transition-state theory on RPBE with rev-vdW-DF2's prefactor predicts that a single V adatom on unpassivated Ti-terminated TiN(111) (remark: the same calculation in r2SCAN+rVV10 missed its lab check on barriers; the search for paths was incomplete; the program warned about an electronic state; the slab's magnetism may be an artefact; only a scale, as the barrier is under 3 kT) has a jump rate per path along the easiest diffusion direction at 250 °C of 1.4e+11 s⁻¹ and a jump rate per path along the easiest diffusion direction at 400 °C of 2.6e+11 s⁻¹. transition-state theory on rev-vdW-DF2 with r²SCAN+rVV10's prefactor predicts that one adsorbed magnesium atom on a dimerized Ge(100)-(2×1) surface whose dimer atoms each carry a single hydrogen atom (remark: the same calculation in r2SCAN+rVV10 missed its lab check on barriers) has a jump rate per path along the easiest diffusion direction at 25 °C of 2.4e+10 s⁻¹ and a jump rate per path along the easiest diffusion direction at 100 °C of 6.8e+10 s⁻¹. transition-state theory on rev-vdW-DF2 with r²SCAN+rVV10's prefactor gives a single Sn adatom on monolayer 1T-HfS2 (remark: the same calculation in r2SCAN+rVV10 missed its lab check on barriers) a jump rate per path along the easiest diffusion direction at 25 °C of 710000 s⁻¹, a jump rate per path along the easiest diffusion direction at 100 °C of 1.6e+07 s⁻¹, a jump rate per path along the easiest diffusion direction at 250 °C of 5.4e+08 s⁻¹ and a jump rate per path along the easiest diffusion direction at 400 °C of 3.8e+09 s⁻¹. transition-state theory on PBEsol with r²SCAN+rVV10's prefactor predicts that an isolated Ge adatom on the bare GaAs(110) surface (remark: the same calculation in r2SCAN+rVV10 missed its lab check on barriers) has a jump rate per path along the easiest diffusion direction at 25 °C of 460 s⁻¹, a jump rate per path along the easiest diffusion direction at 100 °C of 39000 s⁻¹, a jump rate per path along the easiest diffusion direction at 250 °C of 6.3e+06 s⁻¹ and a jump rate per path along the easiest diffusion direction at 400 °C of 1e+08 s⁻¹. transition-state theory on rev-vdW-DF2 gives an isolated Mg adatom on H-passivated Si(111) with one H per top-layer Si atom (remark: the same calculation in r2SCAN+rVV10 missed its lab check on barriers; the prefactor is assumed, and may be tenfold off; only a scale, as the barrier is under 3 kT) a jump rate per path along the easiest diffusion direction at 25 °C of 4.7e+12 s⁻¹, a jump rate per path along the easiest diffusion direction at 100 °C of 6.3e+12 s⁻¹, a jump rate per path along the easiest diffusion direction at 250 °C of 9.3e+12 s⁻¹ and a jump rate per path along the easiest diffusion direction at 400 °C of 1.2e+13 s⁻¹. transition-state theory on PBEsol with r²SCAN+rVV10's prefactor predicts that a single In adatom on Au(100) (remark: the same calculation in r2SCAN+rVV10 missed its lab check on barriers) has a jump rate per path along the easiest diffusion direction at 25 °C of 43000 s⁻¹, a jump rate per path along the easiest diffusion direction at 100 °C of 1.6e+06 s⁻¹, a jump rate per path along the easiest diffusion direction at 250 °C of 9.5e+07 s⁻¹ and a jump rate per path along the easiest diffusion direction at 400 °C of 9.3e+08 s⁻¹. transition-state theory on rev-vdW-DF2 with r²SCAN+rVV10's prefactor gives an isolated Mn atom on a single MoSe2 layer (remark: the same calculation in r2SCAN+rVV10 missed its lab check on barriers; a closer site of lower spin may have been missed) a jump rate per path along the easiest diffusion direction at 25 °C of 3.5e+09 s⁻¹, a jump rate per path along the easiest diffusion direction at 100 °C of 1.5e+10 s⁻¹, a jump rate per path along the easiest diffusion direction at 250 °C of 7.3e+10 s⁻¹ and a jump rate per path along the easiest diffusion direction at 400 °C of 1.8e+11 s⁻¹. transition-state theory on rev-vdW-DF2 gives an isolated Ag adatom on the bare RuO2(110) surface (remark: the same calculation in r2SCAN+rVV10 missed its lab check on barriers; a lower route may have been missed) a jump rate per path along the easiest diffusion direction at 25 °C of 3.1e+08 s⁻¹, a jump rate per path along the easiest diffusion direction at 100 °C of 1.9e+09 s⁻¹, a jump rate per path along the easiest diffusion direction at 250 °C of 1.5e+10 s⁻¹ and a jump rate per path along the easiest diffusion direction at 400 °C of 4.7e+10 s⁻¹. transition-state theory on PBEsol gives In/Ru(10-10) (single adatom) (remark: the same calculation in r2SCAN+rVV10 missed its lab check on barriers; only a scale, as the barrier is under 3 kT) a jump rate per path along the easiest diffusion direction at 400 °C of 1.4e+11 s⁻¹. transition-state theory on PBEsol gives a single Au atom adsorbed on the Rh(111) surface at a biaxial tensile strain of 3% (remark: not checked against measurements; only a scale, as the barrier is under 3 kT) a jump rate per path along the easiest diffusion direction at 400 °C of 9.4e+10 s⁻¹. transition-state theory on PBEsol with r²SCAN+rVV10's prefactor gives a single Co adatom on the Mo(110) surface whose outermost layer is one-quarter Ag (remark: not checked against measurements; functionals disagree on its spin; the added element's arrangement is assumed) a jump rate per path along the easiest diffusion direction at 25 °C of 1.4e-09 s⁻¹, a jump rate per path along the easiest diffusion direction at 100 °C of 2.8e-05 s⁻¹, a jump rate per path along the easiest diffusion direction at 250 °C of 2.2 s⁻¹ and a jump rate per path along the easiest diffusion direction at 400 °C of 1200 s⁻¹. transition-state theory on RPBE with PBEsol's prefactor gives Pt/V(110) (single adatom) (remark: the same calculation in r2SCAN+rVV10 missed its lab check on barriers; the slab's magnetism may be an artefact) a jump rate per path along the easiest diffusion direction at 25 °C of 64000 s⁻¹, a jump rate per path along the easiest diffusion direction at 100 °C of 1.9e+06 s⁻¹, a jump rate per path along the easiest diffusion direction at 250 °C of 9e+07 s⁻¹ and a jump rate per path along the easiest diffusion direction at 400 °C of 7.6e+08 s⁻¹. transition-state theory on r²SCAN+rVV10 predicts that atomic Cl on a single PtSe2 sheet (1T polytype, isolated adatom) (remark: this method missed its lab check on barriers; may depend on the cell and k-mesh) has a jump rate per path along the easiest diffusion direction at 25 °C of 3.3e+07 s⁻¹, a jump rate per path along the easiest diffusion direction at 100 °C of 3.1e+08 s⁻¹, a jump rate per path along the easiest diffusion direction at 250 °C of 4e+09 s⁻¹ and a jump rate per path along the easiest diffusion direction at 400 °C of 1.6e+10 s⁻¹. transition-state theory on RPBE with PBEsol's prefactor gives B/Pd(111) (single adatom) (remark: the same calculation in r2SCAN+rVV10 missed its lab check on barriers; the slab's magnetism may be an artefact) a jump rate per path along the easiest diffusion direction at 25 °C of 6.9e+07 s⁻¹, a jump rate per path along the easiest diffusion direction at 100 °C of 7.7e+08 s⁻¹, a jump rate per path along the easiest diffusion direction at 250 °C of 1.2e+10 s⁻¹ and a jump rate per path along the easiest diffusion direction at 400 °C of 5.7e+10 s⁻¹. transition-state theory on RPBE with r²SCAN+rVV10's prefactor gives an isolated Ti adatom on strained Ta(110) (in-plane εxx = εyy = −1.5%) (remark: not checked against measurements; functionals disagree on its spin) a jump rate per path along the easiest diffusion direction at 25 °C of 7e+08 s⁻¹, a jump rate per path along the easiest diffusion direction at 100 °C of 3.5e+09 s⁻¹, a jump rate per path along the easiest diffusion direction at 250 °C of 2.1e+10 s⁻¹ and a jump rate per path along the easiest diffusion direction at 400 °C of 5.8e+10 s⁻¹. transition-state theory on r²SCAN+rVV10 predicts that a single V adatom on Al(100) (remark: this method missed its lab check on barriers) has a jump rate per path along the easiest diffusion direction at 25 °C of 0.022 s⁻¹, a jump rate per path along the easiest diffusion direction at 100 °C of 16 s⁻¹, a jump rate per path along the easiest diffusion direction at 250 °C of 31000 s⁻¹ and a jump rate per path along the easiest diffusion direction at 400 °C of 2e+06 s⁻¹. transition-state theory on PBEsol with r²SCAN+rVV10's prefactor predicts that a single Cu adatom on 3%-biaxially-tensile-strained monolayer WSe2 (remark: the same calculation in r2SCAN+rVV10 missed its lab check on barriers) has a jump rate per path along the easiest diffusion direction at 25 °C of 2.9e+07 s⁻¹, a jump rate per path along the easiest diffusion direction at 100 °C of 3.3e+08 s⁻¹, a jump rate per path along the easiest diffusion direction at 250 °C of 5.2e+09 s⁻¹ and a jump rate per path along the easiest diffusion direction at 400 °C of 2.4e+10 s⁻¹. transition-state theory on PBEsol with r²SCAN+rVV10's prefactor gives an isolated Hf atom on a single MoTe2 layer (remark: the same calculation in r2SCAN+rVV10 missed its lab check on barriers; a closer site of lower spin may have been missed; the adatom is metastable, as it's lower once it enters or rearranges the surface) a jump rate per path along the easiest diffusion direction at 25 °C of 12 s⁻¹, a jump rate per path along the easiest diffusion direction at 100 °C of 2400 s⁻¹, a jump rate per path along the easiest diffusion direction at 250 °C of 980000 s⁻¹ and a jump rate per path along the easiest diffusion direction at 400 °C of 2.8e+07 s⁻¹. transition-state theory on PBEsol with r²SCAN+rVV10's prefactor gives H/Nb(100) (single adatom) (remark: the same calculation in r2SCAN+rVV10 missed its lab check on barriers) a jump rate per path along the easiest diffusion direction at 25 °C of 1.3e+10 s⁻¹, a jump rate per path along the easiest diffusion direction at 100 °C of 5.1e+10 s⁻¹, a jump rate per path along the easiest diffusion direction at 250 °C of 2.6e+11 s⁻¹ and a jump rate per path along the easiest diffusion direction at 400 °C of 6.6e+11 s⁻¹. transition-state theory on r²SCAN+rVV10 gives atomic Mn on a single ZrS2 sheet (1T polytype, isolated adatom) (remark: this method missed its lab check on barriers; may depend on the cell and k-mesh) a jump rate per path along the easiest diffusion direction at 25 °C of 22 s⁻¹, a jump rate per path along the easiest diffusion direction at 100 °C of 4100 s⁻¹, a jump rate per path along the easiest diffusion direction at 250 °C of 1.6e+06 s⁻¹ and a jump rate per path along the easiest diffusion direction at 400 °C of 4.2e+07 s⁻¹. transition-state theory on r²SCAN+rVV10 gives a single Ag atom adsorbed on the Cu(111) surface at a biaxial tensile strain of 1.5% (remark: not checked against measurements; only a scale, as the barrier is under 3 kT) a jump rate per path along the easiest diffusion direction at 25 °C of 2e+11 s⁻¹, a jump rate per path along the easiest diffusion direction at 100 °C of 2.9e+11 s⁻¹, a jump rate per path along the easiest diffusion direction at 250 °C of 4.5e+11 s⁻¹ and a jump rate per path along the easiest diffusion direction at 400 °C of 5.6e+11 s⁻¹. transition-state theory on RPBE with r²SCAN+rVV10's prefactor gives a single Ni adatom on unpassivated W-terminated WC(0001) (remark: the same calculation in r2SCAN+rVV10 missed its lab check on barriers) a jump rate per path along the easiest diffusion direction at 25 °C of 300000 s⁻¹, a jump rate per path along the easiest diffusion direction at 100 °C of 8e+06 s⁻¹, a jump rate per path along the easiest diffusion direction at 250 °C of 3.4e+08 s⁻¹ and a jump rate per path along the easiest diffusion direction at 400 °C of 2.7e+09 s⁻¹. transition-state theory on r²SCAN+rVV10 predicts that an isolated Ag adatom on graphene under 1.5% biaxial tensile strain (remark: this method missed its lab check on barriers; the prefactor is assumed, and may be tenfold off; only a scale, as the barrier is under 3 kT) has a jump rate per path along the easiest diffusion direction at 25 °C of 6e+12 s⁻¹, a jump rate per path along the easiest diffusion direction at 100 °C of 7.5e+12 s⁻¹, a jump rate per path along the easiest diffusion direction at 250 °C of 1.1e+13 s⁻¹ and a jump rate per path along the easiest diffusion direction at 400 °C of 1.4e+13 s⁻¹. transition-state theory on PBEsol gives Sb/Hf(0001) (single adatom) (remark: the same calculation in r2SCAN+rVV10 missed its lab check on barriers; only a scale, as the barrier is under 3 kT) a jump rate per path along the easiest diffusion direction at 25 °C of 7e+10 s⁻¹, a jump rate per path along the easiest diffusion direction at 100 °C of 1.3e+11 s⁻¹, a jump rate per path along the easiest diffusion direction at 250 °C of 2.5e+11 s⁻¹ and a jump rate per path along the easiest diffusion direction at 400 °C of 3.7e+11 s⁻¹. transition-state theory on RPBE with r²SCAN+rVV10's prefactor gives a single Al adatom on Ag(111) under 1.5% of biaxial compression (remark: not checked against measurements; only a scale, as the barrier is under 3 kT) a jump rate per path along the easiest diffusion direction at 25 °C of 3.8e+11 s⁻¹, a jump rate per path along the easiest diffusion direction at 100 °C of 5.5e+11 s⁻¹, a jump rate per path along the easiest diffusion direction at 250 °C of 8.5e+11 s⁻¹ and a jump rate per path along the easiest diffusion direction at 400 °C of 1.1e+12 s⁻¹. transition-state theory on RPBE with r²SCAN+rVV10's prefactor gives Ge/Re(0001) (single adatom) (remark: the same calculation in r2SCAN+rVV10 missed its lab check on barriers; only a scale, as the barrier is under 3 kT) a jump rate per path along the easiest diffusion direction at 400 °C of 1.5e+11 s⁻¹. transition-state theory on RPBE with PBEsol's prefactor predicts that Ta/Ir(110) (single adatom) (remark: the same calculation in r2SCAN+rVV10 missed its lab check on barriers) has a jump rate per path along the easiest diffusion direction at 25 °C of 0.047 s⁻¹, a jump rate per path along the easiest diffusion direction at 100 °C of 25 s⁻¹, a jump rate per path along the easiest diffusion direction at 250 °C of 31000 s⁻¹ and a jump rate per path along the easiest diffusion direction at 400 °C of 1.6e+06 s⁻¹. transition-state theory on HSE06//r²SCAN+rVV10 predicts that a single Au adatom on 3%-biaxially-tensile-strained monolayer MoS2 (remark: the same calculation in r2SCAN+rVV10 missed its lab check on barriers; the prefactor is assumed, and may be tenfold off; only a scale, as the barrier is under 3 kT) has a jump rate per path along the easiest diffusion direction at 25 °C of 4.1e+11 s⁻¹, a jump rate per path along the easiest diffusion direction at 100 °C of 8.8e+11 s⁻¹, a jump rate per path along the easiest diffusion direction at 250 °C of 2.3e+12 s⁻¹ and a jump rate per path along the easiest diffusion direction at 400 °C of 4.2e+12 s⁻¹.